Calculated properties

| Formula | Case | Method | Remark | Result |
|---|---|---|---|---|
| amorphous oxide with a metal composition of In:Ga:Zn = 1:2:1 | Ga atom (bonded to 4 O; 3.17 Å from the defect) at interstitial H (charge -1; as a hydroxyl; nearest metals In at 2.7 Å, In at 2.9 Å, Ga at 3.1 Å, Ga at 3.2 Å and In at 3.2 Å) | HSE06 on r2SCAN geometries | such values missed their lab check; a learned potential made the glass; metals trap two of the electrons, and in HSE06 such forms are almost never as stable as charge +1; includes a lasting rearrangement of the glass | NQCC C_Q for Ga-71 9.6 MHz |
| Ga-Zn-O in the amorphous phase (Ga:Zn at. ratio 5:1) | Ga atom (bonded to 5 O at 1.83 to 2.05 Å), no defects, quench #4 | r2SCAN meta-GGA | such values missed their lab check; a learned potential made the glass | NQCC C_Q for Ga-71 13.4 MHz; EFG asymmetry parameter η 0.29 |
| amorphous Ga2O3 | Ga atom (bonded to 4 O; 3.21 Å from the defect) at an O vacancy with one H 2.1 Å away (charge -1; as H on metal; the missing O was bonded to 3 Ga; the metals nearest to the vacant site are Ga at 1.4 Å, Ga at 1.6 Å, Ga at 2.2 Å, Ga at 3.2 Å and Ga at 3.6 Å) | r2SCAN meta-GGA | such values missed their lab check; a learned potential made the glass; metals trap two of the electrons | NQCC C_Q for Ga-71 11.4 MHz; EFG asymmetry parameter η 0.61 |
| In-Ga-O in the amorphous phase (In:Ga at. ratio 1:2) | Ga atom (bonded to 4 O at 1.84 to 1.87 Å), no defects, quench #7 | r2SCAN meta-GGA | such values missed their lab check; a learned potential made the glass | NQCC C_Q for Ga-71 12.6 MHz; EFG asymmetry parameter η 0.72 |
| Ga-Zn-O in the amorphous phase (Ga:Zn at. ratio 1:1) | Ga atom (bonded to 5 O; to 4 O without the defect; 3.43 Å from the defect) at interstitial H (charge -1; as a hydroxyl; nearest metals Zn at 2.4 Å, Zn at 2.5 Å, Ga at 2.6 Å, Zn at 2.7 Å and Ga at 2.9 Å) | LAK on r2SCAN geometries | such values missed their lab check; a learned potential made the glass; metals trap two of the electrons; the sign means little, as η is near 1 | NQCC C_Q for Ga-71 8.7 MHz |
| amorphous oxide with a metal composition of In:Ga:Zn = 1:4:1 | Ga atom (bonded to 4 O at 1.83 to 1.89 Å) (the lower in coupling of 2 such), no defects, quench #3 | r2SCAN meta-GGA | such values missed their lab check; a learned potential made the glass | NQCC C_Q for Ga-71 -18.3 MHz; EFG asymmetry parameter η 0.32 |
| amorphous In-Ga-Zn oxide (In:Ga:Zn = 2:3:1) | Ga atom (bonded to 4 O; 3.22 Å from the defect) at interstitial H (charge +1; as a hydroxyl; nearest metals Ga at 2.5 Å, In at 2.6 Å, In at 2.8 Å, In at 2.8 Å and In at 3.1 Å) | LAK on r2SCAN geometries | such values missed their lab check; a learned potential made the glass | NQCC C_Q for Ga-71 14.9 MHz |
| In-Ga-O in the amorphous phase (In:Ga at. ratio 1:1) | Ga atom (bonded to 4 O; to 5 O without the defect; 2.15 Å from the defect) at an O vacancy holding one H (charge +1; as H on metal; the missing O was bonded to 1 In and 2 Ga; nearest metals Ga at 1.6 Å, In at 2.1 Å, Ga at 2.1 Å, In at 3.5 Å and Ga at 3.7 Å) | LAK on r2SCAN geometries | such values missed their lab check; a learned potential made the glass | NQCC C_Q for Ga-71 -10.5 MHz |
| In-Ga-O in the amorphous phase (In:Ga at. ratio 1:5) | Ga atom (bonded to 5 O at 1.88 to 1.97 Å), no defects, quench #7 | HSE06 on r2SCAN geometries | such values missed their lab check; a learned potential made the glass | NQCC C_Q for Ga-71 19.9 MHz |
| Ga-Zn-O in the amorphous phase (Ga:Zn at. ratio 1:2) | Ga atom (bonded to 4 O; 2.37 Å from the defect) at an O vacancy (charge 0; the missing O was bonded to 2 Ga and 1 Zn; nearest metals Zn at 1.5 Å, Ga at 1.9 Å, Ga at 2.4 Å, Zn at 3.2 Å and Zn at 3.4 Å) | LAK on r2SCAN geometries | such values missed their lab check; a learned potential made the glass | NQCC C_Q for Ga-71 20.0 MHz |
| In-Ga-O in the amorphous phase (In:Ga at. ratio 3:1) | Ga atom (bonded to 4 O; 3.82 Å from the defect) at an O vacancy with one H 2.3 Å away (charge -1; as H on metal; the missing O was bonded to 4 In; the metals nearest to the vacant site are Ga at 1.6 Å, In at 2.2 Å, In at 2.3 Å, In at 2.6 Å and In at 3.7 Å) | r2SCAN meta-GGA | such values missed their lab check; a learned potential made the glass; it may ionize in a larger cell; metals trap two of the electrons, and in HSE06 such forms are almost never as stable as charge +1 | NQCC C_Q for Ga-71 25.1 MHz; EFG asymmetry parameter η 0.47 |
| amorphous Ga-Zn oxide (Ga:Zn = 2:1) | Ga atom (bonded to 5 O at 1.86 to 2.09 Å), defect-free, quenched sample 3 | HSE06 on r2SCAN geometries | such values missed their lab check; a learned potential made the glass | NQCC C_Q for Ga-71 -11.3 MHz |
| amorphous InGaZnO4 | Ga atom (bonded to 4 O; 3.11 Å from the defect) at interstitial H (charge -1; as H on metal; nearest metals In at 1.8 Å, In at 2.2 Å, Zn at 2.4 Å, Ga at 3.1 Å and Ga at 3.3 Å) | HSE06 on r2SCAN geometries | such values missed their lab check; a learned potential made the glass; usually not the lowest form at this charge; includes a lasting rearrangement of the glass | NQCC C_Q for Ga-71 -18.8 MHz |
| amorphous oxide with a metal composition of In:Ga:Zn = 1:3:6 | Ga atom (with a share of the trapped electrons; neighbours O at 1.87, 1.99, 2.00 and 2.07 Å; nearest metal Ga at 2.47 Å; 2.6 Å from the defect) at interstitial H (charge -1; as a hydroxyl; nearest metals Zn at 2.4 Å, In at 2.6 Å, Ga at 2.6 Å, Ga at 2.6 Å and Zn at 2.7 Å) | LAK on r2SCAN geometries | such values missed their lab check; a learned potential made the glass; metals trap two of the electrons, and in HSE06 such forms are almost never as stable as charge +1 | NQCC C_Q for Ga-71 -21.0 MHz; EFG asymmetry parameter η 0.68 |
| amorphous oxide with a metal composition of In:Ga:Zn = 1:3:2 | Ga atom (neighbours O at 1.82, 1.86 and 1.93 Å; H at 1.55 Å; nearest metal Ga at 3.20 Å; 1.55 Å from the defect) at an O vacancy with one H 3.9 Å away (charge -1; as H on metal; the missing O was bonded to 2 Ga and 1 Zn; the metals nearest to the vacant site are Zn at 1.2 Å, Ga at 1.8 Å, Ga at 2.2 Å, Zn at 3.1 Å and Zn at 3.6 Å) | HSE06 on r2SCAN geometries | such values missed their lab check; a learned potential made the glass; metals trap two of the electrons, and in HSE06 such forms are almost never as stable as charge +1; includes a lasting rearrangement of the glass; the sign means little, as η is near 1 | NQCC C_Q for Ga-71 -29.5 MHz; EFG asymmetry parameter η 0.90 |
| amorphous Ga-Zn oxide (Ga:Zn = 1:5) | Ga atom (with a share of the trapped electrons; neighbours O at 1.88, 1.90 and 1.91 Å; nearest metal Ga at 2.55 Å; 1.47 Å from the defect) at an O vacancy (charge 0; the missing O was bonded to 2 Ga and 1 Zn; nearest metals Ga at 1.5 Å, Ga at 1.5 Å, Zn at 2.1 Å, Zn at 3.0 Å and Zn at 3.4 Å) | LAK on r2SCAN geometries | such values missed their lab check; a learned potential made the glass | NQCC C_Q for Ga-71 -14.6 MHz; EFG asymmetry parameter η 0.72 |
| amorphous oxide with a metal composition of In:Ga:Zn = 1:1:4 | Ga atom (neighbours O at 1.83, 1.84 and 1.86 Å; H at 1.65 Å; nearest metal Zn at 3.08 Å; 1.65 Å from the defect) at an O vacancy holding one H (charge +1; as H on metal; the missing O was bonded to 1 Ga and 2 Zn; nearest metals Ga at 1.8 Å, Zn at 2.1 Å, Zn at 2.8 Å, Zn at 3.2 Å and Zn at 3.3 Å) | LAK on r2SCAN geometries | such values missed their lab check; a learned potential made the glass | NQCC C_Q for Ga-71 -5.6 MHz; EFG asymmetry parameter η 0.28 |